First-principles data

Q: What does LC-ωPBE-D3(BJ)/SMD//B3LYP-D4 give for the Si–O bond-breaking reaction in the etching of SiO2 by aqueous OH⁻ with N(CH3)4⁺, modeled by the Si(OSiH3)2(OH)-OSiH3 cluster (reactants plus 3 explicit H2O, preformed etchant complex conc. 1 M, associative mechanism) (remark: this method missed its lab check; the change with temperature is unreliable)?
A: The log10 of the per-bond transition state theory rate in s⁻¹ at 80 °C with 1 M preformed etchant complex is 2.8.

Task: estimate the detailed balance with unit sticking on r2SCAN+rVV10//rev-vdW-DF2 result for the HF adsorbate on Pt(111) (remark: the same calculation in rev-vdW-DF2 missed its lab check on binding energies).
Answer: log10 of the desorption rate constant in s⁻¹ at 200 °C 10.7, log10 of the desorption rate constant in s⁻¹ at 300 °C 11.0 and log10 of the desorption rate constant in s⁻¹ at 400 °C 11.2

Q: What does PBEsol (partly with r2SCAN force constants) + T-matrix and Boltzmann transport give for the Cl(N) defect in 2H-AlN (uncharged defect, chlorine relaxed away from the ideal site, mean over crystal directions) (remark: the same calculation in r2SCAN missed its lab check; the change in the bonds probably reaches beyond the atoms calculated)?
A: The 300 K lattice thermal conductivity at a defect density of 1E17 cm-3 is 310 W/(m·K), the lattice component of the thermal conductivity at 300 K with 1 × 10¹⁸ defects per cm³ is 291 W/(m·K), the phonon thermal conductivity at 300 K and a defect density of 1 × 10¹⁹ cm⁻³ is 212 W/(m·K) and the 300 K lattice thermal conductivity at a defect density of 1E20 cm-3 is 83.7 W/(m·K).

Task: estimate the HSE06 (partly with r2SCAN force constants) + T-matrix and Boltzmann transport result for the O(C) defect in C (Fd-3m) (charge state +2, free-carrier scattering neglected, defect concentration 1 × 10²⁰ cm⁻³, T = 300 K, RTA) (remark: the same calculation in r2SCAN missed its lab check on dopants that give free carriers; from a small supercell, whose images affect the defect strongly).
Answer: phonon frequency at 50% cumulative lattice thermal conductivity 6.0 THz and MFP at the 50% point of the phonon thermal conductivity accumulation function 2000 nm

Q: What does DFT-r2SCAN give for the recoil ejection of F from the surface of bare buckled-dimer Si(100)-p(2×2) + F (13.5 nm⁻²) (topmost F, bonded to 1 surface Si atom, initial velocity along the outward normal, 1.18 nm² supercell, T = 0 K) (remark: this method missed its lab check on differences between elements' cohesive energies)?
A: The rigid dissociation energy for loss of neutral F (no atoms relaxed) is 5.76 eV.

Q: What does DFT-PBEsol give for orthorhombic Pca2₁ HfO2 ((101) epitaxial film, in-plane biaxial strain 0%) (remark: not checked against measurements)?
A: The lattice parameter a is 5.228 Å, the b is 5.018 Å and the lattice constant c is 5.041 Å.

Q: What does transition-state theory on HSE06-D3(BJ)//r2SCAN+rVV10 give for the reaction O-[C5H13O2Si]* + Hf(NMe2)4 → O-Hf(NMe2)3* + [C5H13O2Si]NMe2 (Hf(NMe2)4 = tetrakis(dimethylamido)hafnium) at a full inhibitor layer of trimethoxy(propyl)silane (bound by Si(nPr)(OMe)3 + H* → SiC5H13O2* + CH4O; 1.6 per nm²) on a-Ta2O5 with a surface OH coverage of 4.7 per nm² (1.27 nm² slab cell, gas phase at 10 Pa) (remark: not checked against measurements; an unconfirmed saddle; one patch of a glass that a learned potential made; the slab has a lower form; with estimated vibrations)?
A: The log10 of the surface reaction rate constant relative to the adsorbed state, k in s⁻¹, T = 250 °C is -13.1.

Task: estimate the ωB97M-V//ωB97X-D3(BJ) result for gaseous SiH(SMe) (name: hydrido(methanethiolato)silicon) (remark: not checked against measurements).
Answer: first adiabatic ionization energy 8.52 eV

Task: estimate the r2SCAN+rVV10//rev-vdW-DF2 result for the surface reaction SiBrN(CH3)2_ads → N(CH3)2_ads + SiBr_ads on C54 TiSi2(111), Si termination (remark: not checked against measurements).
Answer: Δ_rE for separately adsorbed species 0.16 eV

Q: What does ωB97M-V/SMD//B3LYP-D4 give for the intermediate in the aqueous oxidation of the Si-Si bond of Si(OSiH3)2(SiH3)-SiH3 (a cluster model of silicon under its native oxide) by peracetic acid (3 further explicit waters, etchant at 1 mol/L, multistep oxidation; at this point: adduct)?
A: The Wiberg index of the scissile Si–Si bond to the leaving group is 0.91, the intrinsic atomic orbital (IAO) charge on the Si center is 1.05 e and the net atomic charge of the leaving Si from IAO population analysis is 0.32 e.

Q: What does DFT-r2SCAN give for the Pt(Si) defect in 4H-SiC (Si_h site, net magnetic moment 1 μB when the charge is +1 and 2 μB when it is 0) (remark: the spin is unsure; such values missed their lab check)?
A: The reorganisation energy λ for q = +1, starting at the q = 0 equilibrium geometry is 0.26 eV, the S (q = +1, from the q = 0 geometry) is 4.1, the effective phonon energy ħΩ in charge state +1, along the +1/0 configuration coordinate is 50 meV, the reorganisation energy λ for q = 0, starting at the q = +1 equilibrium geometry is 0.27 eV, the S (q = 0, from the q = +1 geometry) is 4.1 and the effective phonon energy ħΩ in charge state 0, along the +1/0 configuration coordinate is 54 meV.

Q: What does transition-state theory on optB88-vdW//r2SCAN+rVV10 give for tricarbonyl(1,3-cyclohexadiene)ruthenium adsorbed on a full inhibitor layer of butanethiol (bound by BuSH → C4H9S* + ½ H2; 5.6 per nm²) on bare TiN(100) surface (1.78 nm² periodic slab model) (remark: not checked against measurements; its electronic state is in doubt; the reference layer relaxed to a lower form; with estimated vibrations)?
A: The lg(k_des/s⁻¹), molecular desorption, T = 150 °C is 12.9.

Task: estimate the r2SCAN-D4//ωB97X-D3(BJ) result for gaseous Mo(EtCp)(CO)2 (name: dicarbonyl(ethylcyclopentadienyl)molybdenum) (remark: not checked against measurements; a ground state's spin is unsure).
Answer: AIE (cation rearranges) 6.82 eV

Task: estimate the PBEsol + Landauer transport result for S at the (10-11)[1-210] symmetric tilt grain boundary in hcp Ru (substitutional solute on the Ru site, 1.52 atoms nm⁻²) (remark: the same calculation in r2SCAN missed its lab check on pure metals' clean boundaries; may not be converged).
Answer: solute contribution to the specific grain boundary resistance 0.194 fΩ m², area-normalized resistance 0.477 fΩ m², average probability of electron reflection 43.6 % and conductance per area from the Landauer formula 0.9126 ×10¹⁵ S/m²

Task: estimate the harmonic transition-state theory on rev-vdW-DF2 result for the elementary step CH3O* → CH3* + O* at the Al/Ir-terminated (110) surface of IrAl (remark: this method missed its lab check on barriers).
Answer: log10 k_fwd (s⁻¹) at 200 °C -2.1, log10 k_fwd (s⁻¹) at 300 °C 0.6, log10 k_fwd (s⁻¹) at 400 °C 2.6 and base-10 logarithm of the per-site reverse rate constant in s⁻¹ at 300 °C and unit coverages -3.0

Task: estimate the DD-PBE0 result for an interstitial O2 molecule in amorphous In-Ga oxide (In:Ga = 2:1) (at a site beside a void where it rests at charge 0 as a triplet O2 molecule, with O bonded to no metal, and O bonded to no metal, Fermi level at the conduction band minimum, against O2 gas) (remark: a learned potential made the glass; not checked against measurements, and a related check on crystals missed; without dispersion; one site in one model).
Answer: formation energy at charge 0 0.99 eV, formation energy at charge -1 0.23 eV and formation energy at charge -2 0.23 eV